Calculated properties

Ba$_3$Ta$_4$O$_{12}$ (barium tantalum oxide) (Im-3m) by r2SCAN → reflectance at 450 nm 6 %, reflectance at 550 nm 2 %, reflectance at 633 nm 3 %, reflectance at 650 nm 10 %